First-principles data

1. amorphous In-Ga oxide (In:Ga = 1:5), O atom (bonded to 1 In and 2 Ga; 2.83 Å from the defect) at interstitial H (charge -1; as a hydroxyl; nearest metals Ga at 2.5 Å, Ga at 2.5 Å, Ga at 2.6 Å, Ga at 2.6 Å and Ga at 2.9 Å): DFT (r2SCAN) (remark: such values missed their lab check; a learned potential made the glass; metals trap two of the electrons, and in HSE06 such forms are almost never as stable as charge +1; includes a lasting rearrangement of the glass) ¹⁷O quadrupole coupling C_Q (eQV_zz/h) 5.58 MHz, asymmetry parameter η of the electric field gradient tensor 0.42
2. near-interfacial O_i defect in the a-HfO2/single-layer WSe2 heterostructure, 6.8 Å into the amorphous HfO2 from interface 2, bonded to 3 Hf at charge 0, bonded to 3 Hf at charge -2, Fermi level at the VBM of monolayer WSe2, against O2 molecules: HISS (remark: one site in one model; its depth differs with its charge; not checked against measurements) formation energy for a defect charge of -2 -0.70 eV
3. inward diffusion of N at the Ru(10-11) surface, the most weakly bound atom of an adsorbed layer of 4.5 N atoms/nm² (3 per cell), with the others left on the surface, from its most stable site on the surface to that up to 2.15 Å deep: rev-vdW-DF2 (remark: not checked against measurements) overall energy barrier without zero-point correction 1.73 eV, barrier zero-point correction ΔZPE -0.01 eV, pre-exponential factor at 300 °C 6.7e+12 s⁻¹
4. a-InGaO (In:Ga = 1:1), In atom (bonded to 5 O; 3.86 Å from the defect) at interstitial H (charge -1; as H on metal; nearest metals Ga at 1.7 Å, In at 1.8 Å, Ga at 2.7 Å, In at 3.1 Å and Ga at 3.3 Å): DFT (r2SCAN) (remark: not checked against measurements; a learned potential made the glass; usually not the lowest form at this charge; includes a lasting rearrangement of the glass; without the cell's charged background, about 0.2 eV higher per unit of positive charge; with the core hole its sign may differ) ΔE_B(In 1s, initial state) with respect to the pristine-film In average -0.16 eV, initial-state In 1s core-level shift (CLS) from the same atom's binding energy in the pristine structure 0.25 eV
5. monoclinic P21/c Hf0.5Zr0.5O2 with 6.25% cation-site Ca doping and 3.12% of O sites vacant for charge compensation, clamped to the polar phase's (001) plane at 0% biaxial strain, in its own lowest orientation, one quasi-random Hf15Zr15Ca2O62 cell: DFT (LDA) (remark: not checked against measurements) energy relative to the polar orthorhombic Pca2_1 film -24.0 meV per formula unit
6. wurtzite ZnO in P63mc, N on O's site next to S on O's site, charge +2, spin 1/2, about C1 symmetry, nucleus: O with 4 Zn at 1.96 to 1.99 Å, 3.05 Å from the atom with the most spin: r2SCAN on HSE06 geometries (remark: in a test radical the isotropic part was over 25% off the all-electron value) ¹⁷O A_iso -8.62 MHz, electron–nuclear dipolar coupling constant T for ¹⁷O (A∥ = A_iso + 2T) -5.29 MHz
7. Si₂Ge≡Si• centre near the HfO2/SiO2/Si0.75Ge0.25(001) interface, Si0.75Ge0.25 pseudomorphically strained to Si, 0.4 Å into the Si0.75Ge0.25 from interface 1, the upper (001) face of Si0.75Ge0.25 against SiO2, total charge -1, reaction: Si-H → H in one of that atom's back bonds: r2SCAN + harmonic transition-state theory (remark: one path at one site in one model; the bonds that change differ from those named; only H's modes are counted; no tunnelling; the same calculation in HSE06 missed its lab check) reverse H/D kinetic isotope effect at 125 °C 1.4, reverse H/D kinetic isotope effect at 400 °C 1.4
8. gas-phase oxygen transfer Rh(acac) + N2O → RhO(acac) + N2, acac: acetylacetonate: ωB97M-V//ωB97X-D3(BJ) (remark: this method missed its lab check on activation energies; a ground state's spin is unsure; a lower saddle may exist; a far lower saddle may exist) ΔH‡(298 K) relative to separated reactants on the triplet surface 13.6 kJ mol⁻¹
9. a-GaZnO (Ga:Zn = 2:1), Ga atom (with a share of the trapped electrons; neighbours O at 1.87, 1.89 and 1.94 Å; nearest metal Ga at 2.43 Å; 1.31 Å from the defect) at an O vacancy (charge 0; the missing O was bonded to 3 Ga; nearest metals Ga at 1.3 Å, Ga at 1.8 Å, Ga at 2.9 Å, Zn at 3.4 Å and Ga at 3.5 Å): HSE06 ΔSCF on r2SCAN geometries (remark: not checked against measurements; a learned potential made the glass; includes a lasting rearrangement of the glass) XPS chemical shift ΔE_b of the Ga 2p level relative to its mean in the defect-free film -0.62 eV
10. wurtzite BeO in #186, B–F complex (B(Be)–F(O)), charge -2: DFT (r2SCAN) net Bader charge of one beryllium atom located 1.4 Å from the centre of the defect 1.68 e, net Bader charge of one beryllium atom located 1.5 Å from the centre of the defect 1.72 e, net Bader charge of one beryllium atom located 2.2 Å from the centre of the defect 1.72 e, net Bader charge of one beryllium atom located 2.3 Å from the centre of the defect 1.67 e, net Bader charge of one beryllium atom located 2.5 Å from the centre of the defect 1.72 e, net Bader charge of one oxygen atom located 2.5 Å from the centre of the defect -1.72 e
11. amorphous Zr2Al2O7, one H2 molecule, at one cell's bottleneck, in a ring of 3 Al, 2 Zr and 5 O atoms, centred 1.17 Å from the nearest atom of the undisturbed glass, closest contact H to O 1.74 Å: r2SCAN+rVV10 (remark: not checked against measurements; a learned potential made the glass; bonds of the glass change; for the intact gas, which may also react with the glass; a lower path may be missing) bottleneck energy of the easiest permeation path through the glass, relative to the permeant in vacuum 2.17 eV, activation energy for diffusion, from the most stable site to the top of the easiest path through the glass 2.05 eV, zero-point energy correction to the permeation barrier 0.21 eV
12. NiGe in #62, MnP-type structure, axes b < a < c, in tension along [010], other stresses relaxed: DFT-PBEsol true axial stress σ_t under 1% tensile strain 1.07 GPa, true axial stress σ_t under 2.5% tensile strain 2.61 GPa, true axial stress σ_t under 5% tensile strain 5.10 GPa, true axial stress σ_t under 7.5% tensile strain 7.79 GPa, true axial stress σ_t under 10% tensile strain 10.0 GPa, true axial stress σ_t under 12.5% tensile strain 11.8 GPa